Computed values

[LDA] Zr3S5Te [#157], freestanding sheet, 1-layer slab (remark: doubtful: it includes the strain energy of another functional's geometry): enthalpy of formation = -1.50 eV atom⁻¹
[r2SCAN+rVV10] (1 1 0)-oriented InCu3O2 surface [#64], 11.4 Å slab: valence band maximum below the vacuum level = 4.44 eV
[HSE06] Pb5Sn2Se7 [#2], point defect Bi_Sn, 1 out of 4 (remark: doubtful: it includes the strain energy of another functional's geometry): substitutional energy = 0.52 eV
[MS2] (11-20)-oriented KBaSb surface [#194], 11.9 Å slab: calculated smallest valence-to-conduction band gap at the same k-point = 0.444 eV